Hf2Zn2Sn (Cmmm) | r²SCAN | ΔEf: -0.29 eV/atom
In5P2As3 (I-4m2) | HSE06 | ΔEf: -0.35 eV/atom
TiAg5 (P4/mmm) | vdW-DF2 | ΔEf: 0.05 eV/atom
Hg4 Mg2 Se1 Te5 (Cm, monoclinic) | PET-OMat-S (machine-learned potential) | ΔEf: -0.42 eV/atom